Simulation summary

NaLiH₄O₂BrI (No. 6) | r2SCAN | shortest distance from Li to its first shell of neighbours: 1.980 Å | longest distance from Li to its first shell of neighbours: 2.008 Å
Li₄Se₃S (No. 156), +3.6% shear, axes [0001] and [112̄0] | HSE06 (remark: doubtful: two programs disagree under PBEsol) | shortest distance from Li to its first shell of neighbours: 2.496 Å | longest distance from Li to its first shell of neighbours: 2.883 Å